Formula & Symmetry & System & Method & Remark & Result \\
\hline
amorphous Ga2O3 & - & Ga atom (neighbours O at 1.88, 1.91, 1.97 and 2.35 Å; H at 1.54 Å; nearest metal Ga at 3.08 Å; 1.54 Å from the defect) at an O vacancy holding one H (charge -1; as H on metal; the missing O was bonded to 3 Ga; nearest metals Ga at 1.7 Å, Ga at 1.9 Å, Ga at 2.3 Å, Ga at 3.4 Å and Ga at 3.6 Å) & HSE06 ΔSCF on r2SCAN geometries & not checked against measurements; a learned potential made the glass; metals trap two of the electrons, and in HSE06 such forms are almost never as stable as charge +1; without the cell's charged background, about 0.2 eV higher per unit of positive charge & core-electron binding energy shift ΔCEBE of Ga 2p from the Ga mean in the defect-free film -0.08 eV \\
amorphous Ta2O5 with 4.7 OH/nm² & - & reaction [C2H5O]* + Hf(NMe2)4 → NMe2* + [C2H5O]Hf(NMe2)3 (Hf(NMe2)4 = tetrakis(dimethylamido)hafnium) at a full inhibitor layer of ethanol (bound by EtOH + OH* → C2H5O* + H2O; 4.7 per nm²), supercell area of 1.27 nm² & HSE06-D3(BJ)//r2SCAN+rVV10 & not checked against measurements; one patch of a glass that a learned potential made; the slab has a lower form & net reaction energy with reactants and products at infinite separation -0.23 eV \\
an isolated pair of neutral He and Rh atoms & - & lowest electronic state found, spin-unrestricted & scalar-relativistic MP2 & unlike r2SCAN's & number of spin-up minus spin-down electrons with the atoms 2 Å apart 1; number of spin-up minus spin-down electrons with the atoms 2.8 Å apart 1 \\
a-InGaZnO4 (cooling rate 3 K/ps) & - & O atom (neighbours Zn at 1.90 Å (which has 5 O), Zn at 2.00 Å (4 O), In at 2.13 Å (5 O); 2.42 Å from the defect) at an O vacancy holding one H (charge -1; as H on metal; the missing O was bonded to 2 Ga and 1 Zn; nearest metals Zn at 1.4 Å, Ga at 1.4 Å, Ga at 2.0 Å, Zn at 3.4 Å and Zn at 3.7 Å) & LAK ΔSCF on r2SCAN geometries & not checked against measurements; a learned potential made the glass; it may ionize in a larger cell; metals trap two of the electrons, and in HSE06 such forms are almost never as stable as charge +1; without the cell's charged background, about 0.2 eV higher per unit of positive charge & core-electron binding energy shift ΔCEBE of O 1s from the O mean in the defect-free film -1.19 eV \\
iridium & Fm-3m & substitutional Al on the Ir site at the 1/2⟨110⟩ 60° dislocation, Burgers vector b = 1/2⟨110⟩, ξ = ⟨110⟩, glide on (111), linear defect density of 1 per 8.1 Å & RPBE on PBEsol geometries & the same calculation in r2SCAN missed its lab check in other metals & binding energy to the dislocation (positive = attractive) 0.40 eV \\
WOCl4 adsorbed on bare Cu(111) & - & coverage 1.14 per nm², intact & r2SCAN+rVV10 & partly dissociated, with a bond stretched by over 18% & slab deformation energy 0.13 eV; ΔE_def of the adsorbate 2.62 eV; adsorbate-surface interaction energy relative to the deformed fragments -5.04 eV; change in nonlocal dispersion energy on adsorption -0.74 eV; adsorption ΔZPE -0.01 eV; highest-frequency harmonic mode of the adsorbate 930 1/cm \\
bare Ag(111) surface & - & ordered monolayer of the thiol C6H5F9S (R-SH → RS* + ½ H2, R = 1H,1H,2H,2H-perfluorohexyl), areal density 2.78 nm⁻², 1-molecule supercell & rev-vdW-DF2 & this kind of calculation missed its lab check; without the metal adatoms that real thiolates bind; such changes were mostly too negative & work function change upon coating 0.34 eV \\
2L MoSSe (SMoSe–SeMoS, AbA BcB stacking) & - & sites labeled bottom to top, uppercase for anions and lowercase for cations & optB86b-vdW & not checked against measurements & potential step ΔV (upper minus lower vacuum) -37.9 mV; interlayer shear mode of rigid layers 18.4 1/cm; rigid-layer LBM frequency 31.4 1/cm; valence-band splitting Δ_v(K) between the two highest bands 45 meV; site-averaged interlayer electrostatic potential difference φ_upper − φ_lower -35.1 mV \\
β-silicon nitride & P63/m & Sc_Si defect, net magnetization 1 μB (q = 0), 0 μB (q = -1) & r2SCAN & such energies were too low in their lab check & vertical emission energy for radiative capture of an electron by the defect in charge state 0 4.30 eV; vertical photoionization energy for hole emission from charge state 0 0.69 eV \\
surface reaction SiH3SiH2SiH2_ads → SiH3SiH2_ads + SiH2_ads on NiSi2(111), Si termination & - & - & optB88-vdW//rev-vdW-DF2 & the same calculation in rev-vdW-DF2 missed its lab check & forward activation barrier from the adsorbed reactant 0.81 eV \\
CCCHCCC* → CCHCC* + C2* on Al/Ir-terminated IrAl(110) & - & - & harmonic transition-state theory on r2SCAN+rVV10//rev-vdW-DF2 & the same calculation in rev-vdW-DF2 missed its lab check on barriers & log10(k_f/s⁻¹) at 200 °C -1.9; log10(k_f/s⁻¹) at 300 °C 0.7; log10(k_f/s⁻¹) at 400 °C 2.5; log10 of the reverse reaction rate per site in s⁻¹ at unit coverages and 300 °C 0.0 \\
reaction CHCHC(CC)CHCHCC* + O* → CCHC(CC)CHCHCC* + OH* on the Ru(0001) surface & - & - & r2SCAN+rVV10//rev-vdW-DF2 & not checked against measurements & surface reaction energy ΔE, each adsorbate in its own cell 0.42 eV \\